DFT results

r²SCAN (VASP) gives atomic oxygen on the Al monolayer supported on Ag/Au(111) an O adatom adsorption energy (1/4 ML) of -4.34 eV and a ν(O–surface) at 1/4 ML coverage of 416 cm⁻¹. r²SCAN gives a Σ17(223) grain boundary in Cu with S in hole 1 and C in hole 3 and its roomy atom taken out and S for its tight atom a grain boundary expansion of 1.66 Å and a specific resistance of 1.241 fΩ m². CCSD(T) (PySCF, basis: def2-TZVPD) predicts that the reaction between H₃Si-OH and HF has a reaction barrier of 0.870 eV. HSE06 + spin-orbit coupling predicts that Sb_i in the a-Hf₀.₅₀Si₀.₅₀ layer of a contact to Si (site 1, coordination 5 Hf + 5 Si, sample 2) has an E_seg relative to the bulk of 0.05 eV and a ΦBn shift of -0.05 eV. r²SCAN (VASP, four layers) gives chemisorbed oxygen on Ni/Co(0001) capped with one monolayer of Co (+2% strain) an O adatom adsorption energy (1/4 ML) of -3.05 eV and a differential Ead of O (θ from 1/4 to 1/2 ML) of -1.89 eV. kinetic Monte Carlo on the mean of r²SCAN and BEEF-vdW gives oxygen adsorbed on Nb(110) after dosing 1000 L O₂ at 250 K (remark: a bulk oxide is more stable) an atomic oxygen coverage Θ of 1 ML. HSE gives the O–Si(IV)–O migration pathway of lithium at the interface between Si(001) and SiO₂ for charge state +1 (structure A, around site 30, Si–O–Si bridges of 161° and 154°) an Em of 0.92 eV. HSE06 (VASP, on relaxed structures, mesh: 1, repeats: 2x1x1) gives the sulfur migration pathway from O via Si⁴⁺ to O-site S around site 144 in amorphous SiO₂ (model A, Si–O–Si angles of 174° and 131°) an Em of 0.12 eV. r²SCAN (our DFT code, on a learned potential's structure) predicts that the Ru (21-30) grain boundary with C at interstitial site 2 has a specific resistance of 0.7 fΩ m². kinetic Monte Carlo on the mean of r²SCAN and BEEF-vdW gives chemisorbed O on 1 ML Rh/Pt(111) after dosing 30 L of O₂ at 400 K an atomic oxygen coverage Θ of 0.51 ML. r²SCAN (our DFT code, on a learned potential's structure, mesh ang: 32) gives a Σ5(310) grain boundary in Mo with N in hole 1 and O in hole 2 and C for its tight atom a per-defect segregation energy of -1.79 eV. RPA (VASP, free layers: 2, k points: 12, layers: 4) predicts that a -2%-strained tungsten (110) surface with adsorbed O atoms has an O adatom adsorption energy (1/4 ML) of -4.17 eV and a differential Ead of O (θ from 1/4 to 1/2 ML) of -4.04 eV. r²SCAN (our DFT code, four layers) gives atomic oxygen on the Rh monolayer supported on Ru/Os(0001) an O adatom adsorption energy (1/4 ML) of -2.11 eV and a work function at 1/4 ML relative to the clean surface of 0.47 eV. r²SCAN (VASP, relaxed) predicts that the As-doped a-Ti₀.₅₀Si₀.₅₀/Si contact (wide-cell sample 6, dopant on Si site 6 in plane 4, with 4 Si neighbors) has an E_seg relative to the bulk of -0.42 eV, a ΦBn shift of -0.384 eV and a volume expansion caused by the dopant of 1.18 Å³. r²SCAN (our DFT code, mesh ang: 32, transmission mesh ang: 130) gives the cobalt Σ11(113) boundary hosting boron in interstitial void no. 1 a specific resistance of 0.578 fΩ m². HSE06 (CP2K, on a learned potential's structure, auxiliary basis: admm-tz2p) predicts that the interfacial Si diffusion step along Si(I)-Si(I)-O in SiO₂ on Si(110) with -0.1% applied strain (structure A, entry 61, 2.31 Å Si-Si bond, 150° Si-O-Si angle) has a site energy difference (final site minus initial site) of -2.20 eV.